Simulation summary

- fully dehydroxylated α-quartz SiO2(0001) (siloxane-terminated), gain peak (mostly the rock of CH3 bonded to N) in the infrared difference spectrum (after less before, reacting groups only, field normal to the surface, 20 cm-1 line width) of the step SiMe3(NMe2) → SiMe3* + NMe2*, simulation cell of 1.4 nm²: r²SCAN+rVV10 (remark: such values missed their lab check in r2SCAN+rVV10; the product may have lower forms) harmonic vibrational wavenumber ν̃ 1307 1/cm